Simulation summary

Formula  Case  Theory  Remark  ⁷⁵As NQCC [MHz]  Voronoi atomic spin population ρ [electrons]
zincblende gallium(III) arsenide  tungsten on the gallium site, charge 0, spin 1/2, about D2d symmetry, nucleus: As with 4 Ga at 2.45 to 2.46 Å, 4.71 Å from the atom with the most spin, mean of 8 alike  PBEsol on HSE06 geometries  the ground state is unsure  -2.99  0.004